r²SCAN+rVV10 predicts that a film of γ-AgI(100) on monoclinic Ag2SiS3(001) has a W_sep of 0.561 J m-2, a shortest distance across the interface of 2.56 angstrom and an interface dipole of 0.482 eV.